MACE-MPA-0 (machine-learned potential) run on LiCa5Zn5Sn (Imm2) finished: V/N = 24.0 Å³/atom
r²SCAN+D4 run on LuF3 (Pm-3m), -1.2% uniaxial strain along [001] finished: V/N = 19.3 Å³/atom